Calculated properties

## TaAl3 in I4/mmm, D022 structure, in compression along [110], other stresses relaxed
DFT (r2SCAN) results
remark: past the first instability in r2SCAN
shortest Ta-Al distance (among the unstrained crystal's neighbours, at the highest stress): 1.9 Å
longest Ta-Al distance (among the unstrained crystal's neighbours, at the highest stress): 2.81 Å
shortest Al-Al distance (among the unstrained crystal's neighbours, at the highest stress): 1.9 Å
longest Al-Al distance (among the unstrained crystal's neighbours, at the highest stress): 2.81 Å